Relaxed structures from a DFT study of an extra Cl atom in amorphous TiN

They can include metastable forms, forms that only their symmetry keeps from distorting, and reference structures, such as a clean host or a free molecule. Many lattices were held, and may come from another functional. Learned potentials proposed many of the starting structures, and made any amorphous part.

A cell of the glass with one added Cl atom (1 Cl, 60 N and 60 Ti atoms), relaxed in r2SCAN:
121
Lattice="11.0382 0.2259 -0.02 0.2262 10.638 0.0944 -0.0245 0.095 10.9159" pbc="T T T"
Ti 9.157 3.555 0.024
N 3.445 0.617 0.056
N 7.313 8.78 0.191
Ti 5.527 9.843 0.209
Ti 9.216 7.75 0.331
Ti 6.461 4.455 0.384
N 2.185 4.115 0.509
N 10.252 5.81 0.512
N 5.14 3.005 0.632
Ti 3.239 7.86 0.7
N 9.71 9.669 0.712
Ti 1.37 5.793 0.912
N 1.611 8.85 0.914
Ti 10.042 0.943 0.978
Ti 6.464 7.114 1.085
Ti 1.835 0.106 1.239
N 10.657 2.981 1.327
N 7.921 3.805 1.582
Ti 3.868 4.451 1.554
Ti 4.063 1.62 1.754
N 4.94 8.297 1.788
N 5.755 0.379 1.987
N 2.971 6.367 1.987
Ti 7.9 10.063 1.97
Ti 6.677 2.236 2.104
N 5.623 5.37 2.112
N 8.167 6.78 2.08
Ti 11.097 8.988 2.152
Ti 1.337 3.234 2.342
N 8.459 1.205 2.394
Ti 10.005 5.888 2.429
N 0.426 10.651 2.669
N 0.861 5.022 2.814
Ti 9.528 2.83 2.917
N 3.02 0.363 3.014
N 3.271 3.269 2.986
Ti 7.417 5.013 3.026
Ti 4.517 6.683 3.102
Ti 4.805 9.787 3.085
N 10.602 7.51 3.327
Ti 1.781 6.565 3.758
Ti 8.735 8.016 3.767
N 9.315 4.673 3.892
Ti 9.867 10.766 3.912
N 0.573 2.361 4.037
N 7.866 9.779 4.043
N 6.803 3.132 4.119
Ti 4.958 3.643 4.089
N 1.844 8.49 4.111
Ti 1.702 10.398 4.305
Ti 7.256 1.066 4.389
Ti 2.553 2.437 4.646
Cl 6.588 6.968 4.558
Ti 0.238 4.302 4.718
N 3.604 6.263 4.864
N 8.997 1.721 5.008
N 5.041 9.339 4.979
Ti 11.002 8.418 5.213
Ti 8.536 3.642 5.425
N 0.812 6.14 5.366
N 4.381 2.352 5.485
Ti 3.359 8.371 5.46
N 11.008 10.483 5.484
Ti 10.805 1.971 5.737
N 9.112 7.666 5.764
Ti 6.892 9.303 5.766
Ti 4.268 0.413 5.942
N 2.051 3.666 6.098
Ti 5.155 5.662 6.162
N 2.698 10.118 6.204
N 6.398 0.645 6.259
Ti 6.224 2.727 6.438
N 10.273 4.068 6.427
Ti 2.477 5.717 6.548
N 7.16 4.595 6.684
Ti 10.659 6.219 6.833
Ti 7.803 6.506 6.754
Ti 8.378 0.495 7.027
N 0.272 8.034 7.171
N 3.08 7.601 7.306
Ti 0.674 10.058 7.334
Ti 3.695 3.106 7.359
N 0.648 1.408 7.579
N 6.081 6.854 7.585
N 8.443 2.308 7.665
Ti 0.817 3.434 7.721
N 4.014 5.092 7.854
N 3.887 0.805 8.006
Ti 3.479 9.444 8.032
N 7.681 9.36 7.987
Ti 8.893 4.256 8.077
N 1.097 5.504 8.16
Ti 9.542 8.39 8.191
Ti 6.017 10.521 8.249
N 5.521 2.925 8.32
N 9.066 6.316 8.253
Ti 6.079 4.909 8.568
N 10.023 10.381 8.58
Ti 1.445 7.543 8.687
Ti 4.36 6.948 8.797
Ti 10.119 1.674 8.975
N 1.851 9.541 9.009
Ti 2.046 0.945 9.133
N 2.478 2.911 9.097
Ti 7.23 2.259 9.224
Ti 6.815 7.906 9.238
N 5.041 8.942 9.24
N 10.469 3.726 9.349
Ti 2.553 4.88 9.402
Ti 10.573 5.876 9.546
N 7.616 4.173 9.697
Ti 4.524 1.937 9.84
N 10.758 7.887 9.795
N 6.164 0.713 9.934
Ti 8.328 10.339 9.981
N 5.978 6.28 10.227
N 2.819 6.739 10.159
Ti 0.28 9.533 10.265
N 0.529 0.901 10.53
N 8.705 1.725 10.49
Ti 0.868 2.912 10.632

A cell of the glass after its guest was taken out (60 N and 60 Ti atoms), relaxed in r2SCAN:
120
Lattice="11.0382 0.2259 -0.02 0.2262 10.638 0.0944 -0.0245 0.095 10.9159" pbc="T T T"
Ti 9.125 3.545 0.03
N 3.51 0.55 0.122
N 7.314 8.776 0.18
Ti 5.485 9.89 0.256
Ti 6.466 4.49 0.444
Ti 9.248 7.764 0.358
N 2.169 4.145 0.531
N 5.099 3.054 0.619
N 10.252 5.862 0.563
Ti 3.274 7.857 0.669
N 1.659 8.855 0.797
N 9.762 9.645 0.792
Ti 1.333 5.84 0.946
Ti 1.812 0.14 0.979
Ti 10.097 0.959 1.016
Ti 6.464 7.16 1.124
N 10.669 3.017 1.339
Ti 3.869 4.541 1.513
N 7.944 3.851 1.607
N 5.837 0.438 1.712
N 4.958 8.382 1.769
Ti 7.957 10.105 1.925
Ti 4.076 1.599 1.964
N 3.04 6.426 2.002
Ti 6.779 2.192 2.062
N 8.158 6.876 2.182
N 5.615 5.392 2.254
Ti 0.27 8.761 2.251
Ti 1.388 3.23 2.36
N 0.439 0.091 2.489
N 8.553 1.158 2.513
Ti 10.028 6.04 2.507
Ti 9.406 2.977 2.795
N 0.852 5.04 2.818
N 3.385 3.362 2.949
Ti 7.507 5.117 3.061
Ti 4.621 6.854 3.182
Ti 5.299 9.781 3.195
N 10.495 7.651 3.447
N 3.732 0.646 3.741
Ti 8.622 8.223 3.727
Ti 10.02 0.353 3.782
Ti 1.925 6.427 3.762
N 7.234 9.712 3.793
Ti 5.214 3.818 3.852
N 9.351 4.715 3.941
N 6.967 3.011 4.024
N 1.956 8.456 3.973
N 0.767 2.366 4.083
Ti 2.017 10.434 4.192
Ti 7.405 1.002 4.377
Ti 2.791 2.618 4.683
Ti 0.233 4.296 4.707
N 5.113 8.36 4.66
N 3.598 6.019 4.876
Ti 0.193 8.295 5.104
N 9.112 1.644 5.154
Ti 8.543 3.607 5.429
N 0.802 6.166 5.363
Ti 3.389 8.166 5.434
N 0.393 10.344 5.421
N 8.096 7.684 5.468
Ti 6.679 9.087 5.621
N 4.609 3.073 5.653
Ti 4.214 0.609 5.788
Ti 10.959 1.988 5.753
Ti 5.07 5.316 6.14
N 2.961 10.004 6.053
N 6.321 0.571 6.155
N 1.994 3.592 6.211
N 10.246 4.054 6.446
Ti 6.311 2.622 6.6
Ti 2.423 5.646 6.557
N 7.111 4.498 6.726
Ti 7.636 6.412 6.772
Ti 10.677 6.183 6.854
Ti 8.263 0.443 7.038
N 11.032 8.257 7.053
N 2.977 7.553 7.292
Ti 0.43 10.03 7.375
Ti 3.645 2.975 7.466
N 0.597 1.386 7.619
N 5.963 6.772 7.565
N 8.364 2.26 7.715
Ti 0.751 3.44 7.774
N 3.788 0.847 7.926
N 3.954 5.032 7.897
Ti 3.417 9.455 7.881
Ti 8.836 4.219 8.097
N 7.604 9.341 8.06
N 1.044 5.492 8.178
N 9.027 6.303 8.166
Ti 5.927 10.483 8.212
Ti 9.446 8.356 8.269
N 5.481 2.893 8.403
Ti 6.017 4.874 8.624
Ti 1.367 7.533 8.618
N 9.92 10.367 8.624
Ti 4.281 6.948 8.735
N 1.75 9.555 8.864
Ti 1.965 0.951 9.013
Ti 10.047 1.654 9.029
N 2.396 2.896 9.171
N 4.954 8.921 9.179
Ti 7.188 2.247 9.303
Ti 6.7 7.91 9.268
N 10.416 3.714 9.372
Ti 2.491 4.885 9.416
Ti 10.508 5.865 9.58
N 7.578 4.187 9.729
N 10.708 7.878 9.79
N 6.096 0.688 9.875
Ti 4.514 1.963 9.963
Ti 8.267 10.328 9.986
N 2.765 6.763 10.125
N 5.896 6.284 10.284
Ti 0.217 9.511 10.264
N 0.511 0.908 10.477
N 8.633 1.707 10.585
Ti 0.841 2.946 10.642

A cell of the glass after its guest was taken out (60 N and 60 Ti atoms), relaxed in r2SCAN:
120
Lattice="11.0382 0.2259 -0.02 0.2262 10.638 0.0944 -0.0245 0.095 10.9159" pbc="T T T"
N 3.521 0.622 0.235
N 7.291 8.845 0.174
Ti 5.444 9.958 0.261
Ti 6.448 4.528 0.367
Ti 9.256 7.799 0.361
N 2.152 4.12 0.587
N 10.232 5.926 0.633
N 5.117 3.048 0.71
Ti 3.293 7.841 0.698
N 1.712 8.918 0.727
N 9.748 9.675 0.74
Ti 1.789 0.179 0.991
Ti 10.082 0.955 1.029
Ti 1.28 5.849 0.973
Ti 6.477 7.236 1.102
N 10.648 3.018 1.3
N 7.912 3.884 1.596
Ti 3.857 4.485 1.596
N 5.849 0.482 1.802
N 4.923 8.458 1.77
Ti 7.903 10.261 1.768
N 3.075 6.38 1.98
Ti 4.09 1.558 2.075
Ti 6.694 2.331 2.137
N 5.63 5.402 2.14
N 8.14 6.887 2.112
Ti 0.495 8.651 2.248
Ti 1.305 3.301 2.358
N 8.554 1.298 2.491
Ti 10.037 6.414 2.624
N 0.559 10.625 2.635
Ti 9.425 3.109 2.776
N 0.746 5.122 2.845
N 3.263 3.352 3.048
Ti 7.43 5.197 3.082
Ti 4.741 6.833 3.133
Ti 5.472 9.67 3.257
N 10.029 8.381 3.577
N 7.606 9.812 3.642
N 3.708 0.422 3.672
Ti 2.095 6.331 3.751
Ti 9.942 10.558 3.839
N 1.946 8.348 3.919
Ti 7.962 7.985 3.959
N 0.573 2.501 4.077
N 6.794 2.997 4.149
Ti 5.01 3.866 4.101
N 9.179 4.875 4.086
Ti 1.97 10.305 4.215
Ti 7.243 0.981 4.392
Ti 2.588 2.584 4.741
Ti 11.1 4.616 4.693
N 3.851 5.905 4.843
N 5.544 8.054 4.76
Ti 0.256 8.104 5.102
N 8.977 1.299 5.197
N 0.959 6.108 5.341
N 0.273 10.165 5.345
Ti 3.529 8.134 5.369
Ti 8.467 3.312 5.475
Ti 10.838 1.84 5.63
N 4.42 2.653 5.627
Ti 4.221 0.537 5.699
Ti 5.764 6.097 5.678
Ti 8.502 6.026 5.917
N 8.394 7.981 5.916
N 2.954 9.921 6.013
N 6.269 0.545 6.179
N 2.077 3.647 6.267
N 10.234 4.053 6.424
Ti 6.213 2.664 6.484
Ti 6.613 8.55 6.487
N 7.156 4.589 6.633
Ti 2.688 5.636 6.555
Ti 10.899 6.206 6.911
Ti 8.171 0.474 7.019
N 11.133 8.195 7.075
N 3.073 7.521 7.26
Ti 0.426 9.945 7.317
N 0.562 1.36 7.521
Ti 3.658 2.988 7.518
N 8.328 2.318 7.606
N 6.072 6.976 7.561
Ti 0.764 3.418 7.742
N 3.723 0.815 7.872
Ti 3.43 9.411 7.865
N 9.192 6.227 8.035
Ti 8.868 4.234 8.065
N 4 5.029 8.051
Ti 9.347 8.288 8.068
N 1.155 5.444 8.245
N 7.515 9.426 8.164
Ti 5.826 10.675 8.259
N 5.483 2.896 8.359
Ti 6.088 4.973 8.405
N 9.896 10.336 8.535
Ti 1.378 7.51 8.66
Ti 4.268 6.909 8.798
N 1.759 9.547 8.83
Ti 1.912 0.944 8.909
Ti 10.03 1.642 8.982
Ti 7.182 2.284 9.245
N 2.42 2.862 9.19
N 10.407 3.719 9.339
Ti 6.62 7.981 9.302
N 4.878 8.993 9.326
Ti 2.505 4.871 9.511
N 7.566 4.246 9.649
Ti 10.522 5.879 9.636
N 10.674 7.887 9.744
N 6.061 0.779 9.945
Ti 8.245 10.332 9.922
Ti 4.483 2.087 10.068
N 2.765 6.767 10.158
Ti 0.198 9.526 10.214
N 5.894 6.325 10.261
N 0.497 0.911 10.453
N 8.638 1.714 10.528
Ti 0.825 2.941 10.618
Ti 9.069 3.647 10.921

A cell of the glass after its guest was taken out (60 N and 60 Ti atoms), relaxed in r2SCAN:
120
Lattice="11.0382 0.2259 -0.02 0.2262 10.638 0.0944 -0.0245 0.095 10.9159" pbc="T T T"
N 3.495 0.632 0.188
N 7.253 8.837 0.234
Ti 9.184 7.763 0.338
Ti 5.447 9.938 0.297
Ti 6.377 4.503 0.362
N 2.14 4.074 0.583
N 10.121 5.883 0.556
N 9.673 9.733 0.665
N 5.047 3.042 0.754
Ti 3.16 7.811 0.783
N 1.536 8.822 0.804
Ti 1.77 0.082 0.919
Ti 10.045 1.066 0.9
Ti 1.231 5.763 0.921
Ti 6.352 7.207 1.132
N 10.607 3.064 1.249
N 7.823 3.9 1.549
Ti 3.783 4.492 1.649
N 4.84 8.438 1.75
N 5.769 0.463 1.873
Ti 7.92 10.199 1.923
Ti 4.023 1.587 2.044
Ti 11.046 9.111 2.031
Ti 6.655 2.308 2.139
N 2.894 6.331 2.056
N 5.517 5.396 2.173
N 8.037 6.93 2.162
N 0.507 0.084 2.422
Ti 1.25 3.249 2.359
N 8.508 1.312 2.494
Ti 9.922 6.289 2.574
Ti 9.336 3.192 2.687
N 0.66 5.064 2.781
N 3.22 3.338 3.076
Ti 7.326 5.18 3.098
Ti 4.554 6.858 3.203
Ti 5.229 9.716 3.281
N 10.9 7.824 3.475
Ti 10.117 0.663 3.658
Ti 1.608 6.69 3.653
N 7.293 9.757 3.692
N 3.553 0.57 3.786
N 2.755 8.351 3.9
N 9.159 4.822 4.037
Ti 7.454 7.869 3.967
N 0.467 2.358 4.069
N 6.756 2.963 4.12
Ti 4.957 3.89 4.137
Ti 2.13 10.118 4.346
Ti 7.309 0.926 4.38
Ti 0.132 4.362 4.638
Ti 2.634 2.438 4.693
N 5.605 7.971 4.753
N 4.08 5.761 5.006
Ti 10.342 8.66 5.152
N 8.979 1.391 5.281
N 1.239 5.894 5.329
N 0.245 10.273 5.303
Ti 8.459 3.38 5.446
N 4.452 2.572 5.637
Ti 3.766 8.134 5.563
Ti 5.926 6.032 5.74
N 8.523 8.161 5.729
Ti 4.297 0.475 5.79
Ti 10.823 1.99 5.8
Ti 8.593 6.081 5.845
N 2.827 9.895 6.137
N 6.336 0.539 6.234
N 2.113 3.506 6.26
N 10.284 4.056 6.386
Ti 6.23 2.633 6.482
Ti 2.837 5.561 6.546
Ti 6.659 8.591 6.508
N 7.196 4.585 6.605
Ti 11.028 6.251 6.783
N 0.185 8.012 6.981
Ti 8.238 0.47 7.068
Ti 0.699 9.942 7.175
N 3.134 7.459 7.35
Ti 3.67 2.894 7.53
N 0.644 1.357 7.567
N 8.363 2.341 7.613
N 6.151 6.965 7.574
Ti 0.813 3.437 7.749
N 3.77 0.775 7.884
N 9.287 6.264 7.878
Ti 8.88 4.261 8.017
Ti 3.494 9.382 7.97
N 4.024 4.987 8.139
Ti 9.438 8.339 8.068
N 1.189 5.447 8.207
N 7.591 9.422 8.21
N 5.51 2.877 8.34
Ti 5.896 10.653 8.306
Ti 6.09 4.981 8.401
N 9.973 10.367 8.482
Ti 1.435 7.5 8.618
Ti 4.29 6.883 8.913
N 1.823 9.517 8.912
Ti 1.953 0.918 8.972
Ti 10.049 1.656 8.956
Ti 7.207 2.311 9.249
N 2.433 2.851 9.192
N 10.414 3.735 9.3
Ti 6.661 7.979 9.317
N 4.943 8.983 9.354
Ti 2.512 4.848 9.511
Ti 10.529 5.901 9.536
N 7.573 4.308 9.617
N 10.668 7.88 9.702
N 6.092 0.793 9.991
Ti 8.243 10.362 10.001
Ti 4.521 2.066 10.082
Ti 11.192 9.748 10.064
N 2.728 6.737 10.212
N 5.874 6.331 10.283
N 0.497 0.91 10.421
N 8.644 1.783 10.507
Ti 0.815 2.949 10.597
Ti 9.065 3.771 10.877

A cell of the glass with one added Cl atom (1 Cl, 60 N and 60 Ti atoms), relaxed in r2SCAN:
121
Lattice="11.0382 0.2259 -0.02 0.2262 10.638 0.0944 -0.0245 0.095 10.9159" pbc="T T T"
Ti 9.244 7.766 0.2
Ti 6.299 4.574 0.345
N 7.236 9.018 0.343
N 3.532 0.762 0.39
Ti 3.269 7.927 0.366
Ti 5.339 10.045 0.378
N 2.168 4.034 0.483
N 10.222 5.978 0.621
N 1.581 8.797 0.697
N 9.73 9.688 0.656
Ti 1.796 0.065 0.92
Ti 10.093 1.012 0.855
N 5.138 2.987 0.894
Ti 1.311 5.761 0.858
N 10.667 3.03 1.157
Ti 6.444 7.382 1.334
N 7.871 3.948 1.473
Ti 3.81 4.492 1.53
N 4.762 8.447 1.651
N 2.891 6.389 1.807
Ti 11.152 9.042 1.949
Ti 7.903 10.113 1.974
Ti 4.122 1.639 2.148
Ti 6.686 2.353 2.101
N 5.531 5.458 2.185
N 5.88 0.427 2.295
Ti 1.304 3.259 2.28
N 8.529 1.356 2.353
N 8.067 7.003 2.444
N 0.657 10.643 2.488
Ti 9.41 3.129 2.566
Ti 9.979 6.286 2.559
N 0.784 5.066 2.757
N 3.239 3.372 3.026
Ti 7.398 5.091 2.977
Ti 4.264 6.876 2.997
Ti 4.817 9.64 3.213
N 10.92 7.822 3.481
Ti 9.935 0.465 3.602
Ti 1.657 6.624 3.678
N 2.865 8.446 3.696
N 3.384 0.587 3.76
N 9.29 4.766 3.843
N 8.698 9.7 3.799
N 0.518 2.32 3.968
N 6.747 3.143 4.052
Ti 4.878 4.065 4.073
Ti 7.448 8.253 4.066
Ti 7.286 0.916 4.24
Ti 2.018 10.073 4.306
Ti 2.624 2.39 4.591
Ti 0.174 4.278 4.576
N 3.551 6.053 4.698
Cl 6.21 6.18 4.834
N 5.497 9.006 4.939
N 8.955 1.561 5.137
Ti 10.133 8.709 5.075
N 11.179 10.452 5.24
Ti 8.523 3.55 5.279
N 0.987 5.892 5.326
N 4.434 2.51 5.478
Ti 3.725 8.087 5.478
Ti 4.296 0.293 5.665
Ti 10.824 1.93 5.676
N 8.334 8.153 5.956
N 6.359 0.502 6.145
N 2.738 9.711 6.086
Ti 6.203 2.539 6.193
N 2.081 3.482 6.151
N 10.292 3.979 6.325
Ti 2.687 5.573 6.397
N 7.274 4.332 6.597
Ti 6.517 8.957 6.641
Ti 7.712 6.357 6.653
Ti 10.808 6.132 6.787
N 11.085 8.15 6.889
Ti 8.277 0.44 7.007
Ti 0.688 9.827 7.094
N 3.189 7.365 7.31
Ti 3.623 2.816 7.377
N 0.634 1.278 7.458
N 3.64 0.669 7.681
N 8.48 2.182 7.695
Ti 0.808 3.364 7.677
N 3.962 4.846 7.871
N 6.321 6.84 7.897
Ti 8.93 4.084 7.952
N 9.173 6.189 7.993
Ti 3.533 9.267 7.958
Ti 5.593 0.463 8.134
Ti 5.907 4.547 8.068
N 1.115 5.392 8.103
Ti 9.369 8.39 8.103
N 5.488 2.558 8.172
N 7.461 9.633 8.322
N 9.971 10.315 8.434
Ti 1.408 7.408 8.505
Ti 1.941 0.851 8.814
N 1.811 9.434 8.817
Ti 10.082 1.575 8.911
Ti 4.417 6.746 8.884
N 2.471 2.763 9.098
Ti 7.227 2.307 9.273
N 10.46 3.658 9.256
Ti 2.558 4.774 9.388
Ti 7.675 6.15 9.383
N 7.425 4.242 9.515
Ti 6.465 8.367 9.501
Ti 10.51 5.839 9.562
N 10.707 7.84 9.649
N 4.53 8.816 9.747
Ti 0.2 9.485 10.027
Ti 8.249 10.421 10.041
N 6.03 0.869 10.087
N 2.705 6.622 10.052
Ti 4.492 2.197 10.194
N 0.559 0.848 10.377
N 8.679 1.743 10.47
Ti 0.867 2.877 10.522
N 6.096 6.589 10.551
Ti 9.072 3.723 10.804

A cell of the glass with one added Cl atom (1 Cl, 60 N and 60 Ti atoms), relaxed in r2SCAN:
121
Lattice="10.8722 -0.0837 -0.251 -0.084 10.8625 -0.0064 -0.2548 -0.0073 11.0238" pbc="T T T"
N 6.887 6.193 -0.076
Ti 5.423 4.842 0.265
N 0.075 0.622 0.424
Ti 7.317 10.485 0.351
N 5.681 0.559 0.627
Ti 10.221 2.517 0.636
Ti 10.435 9.361 0.612
Ti 4.171 1.878 0.725
N 3.598 3.877 0.679
N 9.191 4.416 0.653
N 8.447 1.622 0.936
N 2.921 0.088 1.138
N 1.288 5.628 1.145
Ti 2.507 8.903 1.06
Ti 5.404 7.704 1.189
N 6.112 3.169 1.268
N 9.436 7.552 1.253
Ti 1.796 3.79 1.461
Ti 8.048 6.149 1.684
Ti 7.918 3.439 1.968
N 4.824 5.906 2.001
Ti 1.046 0.557 2.157
Ti 0.219 6.757 2.188
Ti 8.479 8.885 2.428
N 10.179 10.144 2.437
Ti 6.187 1.26 2.549
N 1.797 7.831 2.526
N 4.328 9.004 2.548
N 0.45 2.508 2.617
Ti 4.558 3.879 2.572
Ti 2.931 6.172 2.585
N 6.928 7.64 2.556
N 7.328 10.447 2.577
Ti 8.987 0.807 2.756
N 4.285 1.944 2.934
Ti 3.817 0.012 2.973
N 2.63 4.273 3.319
N 7.883 5.126 3.355
N 7.705 2.242 3.526
Ti 5.969 9.157 3.562
Ti 2.441 2.244 3.72
Ti 6.042 6.197 3.688
N 1.932 10.767 3.845
N 0.1 5.741 3.86
Ti 2.692 8.655 4.142
N 5.581 0.256 4.429
N 5.41 4.324 4.383
Ti 0.586 3.837 4.531
Ti 0.087 10.074 4.502
N 3.322 6.774 4.556
Cl 8.977 8.124 4.583
Ti 7.25 3.761 4.665
N 9.287 0.422 4.84
Ti 9.372 5.507 4.866
N 5.958 7.762 5.044
N 0.922 8.389 4.962
Ti 7.365 0.931 5.099
Ti 3.581 4.836 5.087
Ti 4.861 2.341 5.21
Ti 1.27 6.494 5.216
N 1.308 2.087 5.363
N 9.765 3.645 5.474
Ti 2.35 0.263 5.823
Ti 10.426 1.749 5.91
N 3.49 9.357 5.991
N 1.857 4.732 6.1
N 7.008 2.518 6.244
Ti 4.349 7.553 6.169
N 7.846 5.689 6.413
N 0.345 10.575 6.427
Ti 5.054 10.615 6.432
Ti 7.293 7.627 6.492
N 3.909 1.32 6.647
N -0.184 6.454 6.599
Ti 0.071 8.455 6.736
Ti 9.085 10.281 6.703
Ti 2.441 2.855 6.836
N 4.273 3.956 6.8
N 7.063 10.534 6.776
Ti 8.405 3.867 7.129
N 9.08 8.368 7.346
Ti 0.461 4.824 7.494
Ti 9.266 6.356 7.697
N 9.65 1.15 7.767
Ti 3.227 5.433 7.812
Ti 7.584 1.44 7.887
N 6.202 7.742 7.974
Ti 3.011 9.265 7.968
N 3.507 7.378 8.072
Ti 0.896 0.007 8.29
N 1.085 8.708 8.333
Ti 5.32 3.669 8.407
N 9.74 4.414 8.531
N 4.769 10.296 8.496
Ti 3.662 1.117 8.613
N 1.822 2.029 8.69
Ti 6.607 9.689 8.672
Ti -0.114 2.686 8.94
N 7.249 3.358 8.879
N 1.617 5.497 9.147
Ti 10.229 8.416 9.184
N 4.514 5.162 9.363
Ti 5.029 7.203 9.471
N 2.477 10.522 9.514
N 7.325 0.563 9.594
Ti 9.477 0.35 9.671
N 4.657 2.408 9.742
N 9.212 6.644 9.66
Ti 1.997 7.418 9.657
Ti 2.582 3.667 9.848
Ti 8.094 4.897 10.015
N 8.775 9.461 10.175
Ti 0.044 5.198 10.361
Ti 4.279 10.037 10.507
Ti 1.59 1.052 10.596
Ti 6.594 2.182 10.568
Ti 7.917 7.752 10.645
N 6.004 8.82 10.586
N 0.679 3.247 10.731
N 3.516 7.959 10.866
N 0.696 8.398 10.934

A cell of the glass after its guest was taken out (60 N and 60 Ti atoms), relaxed in r2SCAN:
120
Lattice="10.8722 -0.0837 -0.251 -0.084 10.8625 -0.0064 -0.2548 -0.0073 11.0238" pbc="T T T"
N 6.891 6.183 -0.021
Ti 5.395 4.852 0.276
N 0.072 0.604 0.406
Ti 7.338 10.496 0.403
N 5.702 0.579 0.645
Ti 10.205 2.516 0.62
Ti 10.427 9.336 0.608
Ti 4.17 1.883 0.733
N 3.593 3.895 0.684
N 9.188 4.411 0.655
N 8.441 1.621 0.963
Ti 2.509 8.908 1.032
N 2.946 0.09 1.117
N 1.26 5.606 1.133
N 6.129 3.204 1.261
N 9.406 7.592 1.274
Ti 5.4 7.715 1.275
Ti 1.785 3.768 1.446
Ti 8.03 6.192 1.718
Ti 7.925 3.452 1.981
N 4.847 5.913 2.045
Ti 1.065 0.553 2.129
Ti 0.191 6.747 2.176
N 10.172 10.139 2.43
Ti 2.913 6.155 2.541
N 1.779 7.818 2.466
Ti 6.197 1.256 2.565
N 0.421 2.492 2.605
Ti 4.561 3.88 2.59
Ti 8.54 8.88 2.577
N 4.331 8.997 2.565
N 6.969 7.667 2.66
N 7.36 10.453 2.657
Ti 9.022 0.839 2.768
N 4.293 1.945 2.926
Ti 3.83 0.006 2.969
N 2.611 4.256 3.304
N 7.852 5.104 3.351
N 7.707 2.241 3.53
Ti 5.979 9.161 3.628
Ti 2.441 2.223 3.714
N 0.036 5.715 3.82
Ti 6.057 6.204 3.766
N 1.928 10.787 3.826
Ti 2.594 8.671 4.078
N 5.559 0.264 4.445
N 5.391 4.321 4.404
Ti 0.595 3.82 4.511
N 3.242 6.772 4.488
Ti 0.074 10.139 4.501
Ti 7.227 3.745 4.674
N 9.325 0.481 4.822
Ti 9.343 5.471 4.84
N 0.764 8.372 4.836
Ti 7.373 0.888 5.087
Ti 3.55 4.834 5.073
Ti 4.86 2.327 5.215
Ti 1.219 6.488 5.152
N 5.899 7.817 5.157
N 1.299 2.089 5.362
N 9.749 3.656 5.469
Ti 2.363 0.271 5.815
Ti 10.421 1.763 5.924
N 3.409 9.362 5.961
N 1.834 4.736 6.083
Ti 4.202 7.551 6.053
N 6.996 2.484 6.249
N 10.65 6.368 6.29
N 7.826 5.729 6.355
N 0.377 10.565 6.419
Ti 5.06 10.58 6.434
Ti 7.286 7.712 6.568
Ti 9.103 10.269 6.647
N 3.93 1.313 6.657
Ti 0.072 8.445 6.67
Ti 2.435 2.864 6.833
N 4.261 3.97 6.798
N 7.071 10.482 6.788
Ti 8.379 3.878 7.132
N 9.121 8.356 7.223
Ti 0.444 4.842 7.471
Ti 9.229 6.373 7.657
N 9.678 1.11 7.759
Ti 3.241 5.452 7.797
Ti 7.617 1.442 7.888
N 3.638 7.387 8.047
Ti 3.035 9.252 7.96
N 6.571 7.714 8.312
N 1.102 8.686 8.296
Ti 0.819 10.846 8.28
Ti 5.306 3.658 8.407
N 9.735 4.425 8.508
N 4.777 10.263 8.511
Ti 3.658 1.1 8.607
N 1.825 2.023 8.678
Ti 6.636 9.72 8.713
Ti -0.116 2.688 8.929
N 7.239 3.364 8.884
N 1.622 5.516 9.116
Ti 10.257 8.405 9.156
N 4.525 5.159 9.372
Ti 5.086 7.193 9.521
N 2.476 10.503 9.512
N 7.35 0.572 9.621
N 9.234 6.636 9.64
Ti 2.023 7.43 9.641
Ti 9.502 0.32 9.65
N 4.651 2.397 9.742
Ti 2.591 3.668 9.838
Ti 8.116 4.903 10.015
N 8.77 9.442 10.154
Ti 0.054 5.21 10.344
Ti 4.292 10.047 10.532
Ti 1.588 1.057 10.587
Ti 6.597 2.181 10.572
Ti 7.885 7.744 10.572
N 0.675 3.244 10.71
N 6.001 8.861 10.709
N 3.543 7.955 10.874
N 0.697 8.384 10.907
